{"formula": "Bi3YS6", "sg": "No. 11", "xc": "r2SCAN+rVV10", "density [g/cc]": 6.02, "energy relative to competing phases [meV/atom]": 19, "cohesive energy Ec [eV/atom]": 3.97}
{"formula": "RhPrCa2", "sg": "No. 63", "xc": "r2SCAN meta-GGA", "incompressibility [GPa]": 30}